Simulation summary

rhombohedral Ga2In2AsSb3 (R-3m, rhombohedral), -1.5% uniaxial strain along [0001] by r2SCAN-L (remark: doubtful) → density of states within about 0.2 eV of the Fermi level 0.604 states/eV per atom
hexagonal NiCo3 (P-6m2, hexagonal), -0.5% biaxial strain in the (0001) plane by DFT (LDA) → density of states within about 0.2 eV of the Fermi level 1.016 states/eV per atom, mean Fermi velocity 2.904 10⁵ m/s, spin polarisation near the Fermi level -57.40 %, largest spin moment on one atom 1.507 μB, energy relative to the unstrained cell 0.873 meV/atom, mean in-plane stress, positive in tension -2.699 GPa
MnP-type MoAs, +1.5% uniaxial strain along [010], other dimensions held by vdW-DF3-opt1 → density of states within about 0.2 eV of the Fermi level 0.612 states/eV per atom
cubic Co3Ir (Pm-3m, cubic), on the lattice of IrPd3 by DFT-PBEsol (remark: doubtful) → density of states within about 0.2 eV of the Fermi level 1.433 states/eV per atom
In2B2N3As (P3m1) by OFR2 (remark: doubtful) → density of states within about 0.2 eV of the Fermi level 0.421 states/eV per atom
TiAl3-type Pd3In (I4/mmm), +3% uniaxial strain along [100], other dimensions held by DFT-r2SCAN → density of states within about 0.2 eV of the Fermi level 0.380 states/eV per atom, mean Fermi velocity 6.869 10⁵ m/s, energy relative to the unstrained cell 8.822 meV/atom, uniaxial stress, positive in tension 5.695 GPa
rhombohedral Sn2Se3Te (R3m, rhombohedral) by r2SCAN+rVV10 → density of states within about 0.2 eV of the Fermi level 0.452 states/eV per atom
monoclinic Ni3Pd2Co2 (Cm, monoclinic) by HISS → density of states within about 0.2 eV of the Fermi level 0.299 states/eV per atom, spin polarisation near the Fermi level -28.12 %, largest spin moment on one atom 2.491 μB